First-principles data

formula	system	method	remark	shortest H-O bond length between adsorbate and surface [Å]
atomic H adsorbed on hydroxylated α-Al2O3(1-102), with 4.1 terminal OH and 4.1 bridging OH per nm²	adsorbate density 0.82 nm^-2	r²SCAN+rVV10	-	0.97
atomic H adsorbed on fluorinated monoclinic ZrO2(001), with 7.5 bridging F per nm²	adsorbate density 0.93 nm^-2	r²SCAN+rVV10	-	0.96
atomic H adsorbed on bare wurtzite ZnO(10-10)	adsorbate density 0.75 nm^-2	r²SCAN+rVV10	a self-trapped state could be lower; the gap nearly closes, so it's sensitive to the cell and method	0.96
atomic H adsorbed on bare anatase TiO2(001)	adsorbate density 0.78 nm^-2	r²SCAN+rVV10	a self-trapped state could be lower; the gap nearly closes, so it's sensitive to the cell and method; the real surface's reconstruction is left out	0.97